- ordered Hf0.5Zr0.5O2 in Pc, substitutional sulfur on the oxygen site (SO), an ordered alloy, in its lowest form at each charge: HSE06 hybrid DFT (remark: the supercell may bias an open shell's anisotropy; not checked against measurements) slope of the formation energy with tensile biaxial strain in the (001) plane (charge -1, Fermi level at the valence band top) -225 meV/%, slope of the formation energy with tensile strain under uniaxial stress along [100] (charge -1, Fermi level at the valence band top) -44 meV/%
- o-HfO2 in Pca21, complex formed by a vacant oxygen site and substitutional magnesium on the hafnium site (VO–MgHf), in its lowest form at each charge: HSE06 hybrid DFT (remark: the supercell may bias an open shell's anisotropy; not checked against measurements) slope of the formation energy with tensile biaxial strain in the (001) plane (charge -1, Fermi level at the valence band top) 32 meV/%, slope of the formation energy with tensile strain under uniaxial stress along [100] (charge -1, Fermi level at the valence band top) 39 meV/%
- alpha-quartz SiO2, substitutional rhenium on the silicon site (ReSi), in its lowest form at each charge: r2SCAN meta-GGA (remark: the supercell may bias an open shell's anisotropy; not checked against measurements) slope of the formation energy with tensile biaxial strain in the (001) plane (charge +2, Fermi level at the valence band top) 39 meV/%, slope of the formation energy with tensile strain under uniaxial stress along [100] (charge +2, Fermi level at the valence band top, minimum over orientations) 13 meV/%, slope of the formation energy with tensile strain under uniaxial stress along [100] (charge +2, Fermi level at the valence band top, maximum over orientations) 23 meV/%
- bixbyite In2O3 in Ia-3, substitutional rhenium on the indium site (ReIn), in its lowest form at each charge: DD-r²SCAN (remark: the supercell may bias an open shell's anisotropy; not checked against measurements) slope of the formation energy with tensile biaxial strain in the (001) plane (charge +2, Fermi level at the valence band top, minimum over orientations) 25 meV/%, slope of the formation energy with tensile biaxial strain in the (001) plane (charge +2, Fermi level at the valence band top, maximum over orientations) 39 meV/%, slope of the formation energy with tensile strain under uniaxial stress along [110] (charge +2, Fermi level at the valence band top, minimum over orientations) 8 meV/%, slope of the formation energy with tensile strain under uniaxial stress along [110] (charge +2, Fermi level at the valence band top, maximum over orientations) 13 meV/%
- MgO in Fm-3m, Na on Mg's site next to a vacancy of Mg, in its lowest form at each charge: r2SCAN meta-GGA (remark: the supercell may bias an open shell's anisotropy; not checked against measurements) slope of the formation energy with tensile biaxial strain in the (001) plane (charge +1, Fermi level at the valence band top, minimum over orientations) -89 meV/%, slope of the formation energy with tensile biaxial strain in the (001) plane (charge +1, Fermi level at the valence band top, maximum over orientations) -86 meV/%, slope of the formation energy with tensile strain under uniaxial stress along [110] (charge +1, Fermi level at the valence band top, minimum over orientations) -54 meV/%, slope of the formation energy with tensile strain under uniaxial stress along [110] (charge +1, Fermi level at the valence band top, maximum over orientations) -28 meV/%
- InGaZnO4 in P2/m, F on O's site next to Li on Zn's site, with its cations ordered, in its lowest form at each charge: DD-r²SCAN (remark: the supercell may bias an open shell's anisotropy; not checked against measurements) slope of the formation energy with tensile biaxial strain in the (001) plane (charge +2, Fermi level at the valence band top) 66 meV/%, slope of the formation energy with tensile strain under uniaxial stress along [100] (charge +2, Fermi level at the valence band top) -2 meV/%
- sapphire (Al2O3), complex formed by a vacant oxygen site and substitutional fluorine on the oxygen site (VO–FO), in its lowest form at each charge: HSE06 hybrid DFT (remark: the supercell may bias an open shell's anisotropy; not checked against measurements) slope of the formation energy with tensile biaxial strain in the (001) plane (charge 0) -6 meV/%, slope of the formation energy with tensile strain under uniaxial stress along [100] (charge 0, minimum over orientations) -28 meV/%, slope of the formation energy with tensile strain under uniaxial stress along [100] (charge 0, maximum over orientations) 43 meV/%
- β-Si3N4 in P63/m, interstitial Ir, in its lowest form at each charge: DD-r²SCAN (remark: the supercell may bias an open shell's anisotropy; not checked against measurements) slope of the formation energy with tensile biaxial strain in the (001) plane (charge +1, Fermi level at the valence band top) -89 meV/%, slope of the formation energy with tensile strain under uniaxial stress along [100] (charge +1, Fermi level at the valence band top) -26 meV/%
- cubic Sc2O3, substitutional aluminum on the scandium site (AlSc), in its lowest form at each charge: DD-r²SCAN (remark: the supercell may bias an open shell's anisotropy; not checked against measurements) slope of the formation energy with tensile biaxial strain in the (001) plane (charge +1, Fermi level at the valence band top, minimum over orientations) 52 meV/%, slope of the formation energy with tensile biaxial strain in the (001) plane (charge +1, Fermi level at the valence band top, maximum over orientations) 107 meV/%, slope of the formation energy with tensile strain under uniaxial stress along [110] (charge +1, Fermi level at the valence band top, minimum over orientations) 9 meV/%, slope of the formation energy with tensile strain under uniaxial stress along [110] (charge +1, Fermi level at the valence band top, maximum over orientations) 51 meV/%
- A-La2O3, substitutional cobalt on the lanthanum site (CoLa), in its lowest form at each charge: DD-r²SCAN (remark: the supercell may bias an open shell's anisotropy; not checked against measurements) slope of the formation energy with tensile biaxial strain in the (001) plane (charge -1, Fermi level at the valence band top) 111 meV/%, slope of the formation energy with tensile strain under uniaxial stress along [100] (charge -1, Fermi level at the valence band top, minimum over orientations) 20 meV/%, slope of the formation energy with tensile strain under uniaxial stress along [100] (charge -1, Fermi level at the valence band top, maximum over orientations) 22 meV/%
- CaF2 in Fm-3m, interstitial F, in its lowest form at each charge: HSE06 hybrid DFT (remark: the supercell may bias an open shell's anisotropy; not checked against measurements) slope of the formation energy with tensile biaxial strain in the (001) plane (charge 0) -58 meV/%, slope of the formation energy with tensile strain under uniaxial stress along [110] (charge 0, minimum over orientations) -29 meV/%, slope of the formation energy with tensile strain under uniaxial stress along [110] (charge 0, maximum over orientations) -1 meV/%
- β-Ga2O3 in C2/m, substitutional silver on the gallium site (AgGa), in its lowest form at each charge: DD-r²SCAN (remark: the supercell may bias an open shell's anisotropy; not checked against measurements) slope of the formation energy with tensile biaxial strain in the (001) plane (charge 0) -123 meV/%, slope of the formation energy with tensile strain under uniaxial stress along [100] (charge 0) -24 meV/%